Computed values

Compound  Symmetry  Functional  Calculated least direct gap [eV]  Calculated band gap with spin-orbit coupling [eV]  Density [g/cm³]  Energy above competing phases [meV/atom]
SrMgPF  P4/nmm  HSE06  2.47  2.45  3.38  30